Simulation summary

| Compound | Symmetry | Case | Method | Remark | Substitution energy [eV] |
|---|---|---|---|---|---|
| D022 Ga3Hf | I4/mmm | Ga-site In (site 2 of 2), 1 in 27 | TM | doubtful: it includes the strain energy of another functional's geometry | 0.49 |